{"compound": "bcc molybdenum(110)/orthorhombic strontium bismuth tantalate (100) interface", "method": "r2SCAN+rVV10", "minimum atom–atom distance between film and substrate [Å]": 2.01, "interfacial dipole [eV]": -1.14}
{"compound": "Se impurity in Ag", "method": "r2SCAN", "concentration coefficient of the stacking fault energy (SFE) [mJ/m² per at.%]": -2.920, "γ_SF of the pure metal [mJ/m²]": 18.212, "solute relaxation volume [Å³]": 5.091}
{"compound": "PdSi on Si(110), with segregated S", "method": "r2SCAN", "γ_int [J/m2]": 0.72}
{"compound": "Pm-3n Nb3Sn(100) on Fm-3m MnSe(100)", "method": "r2SCAN+rVV10", "minimum atom–atom distance between film and substrate [Å]": 2.80, "interfacial dipole [eV]": 0.62}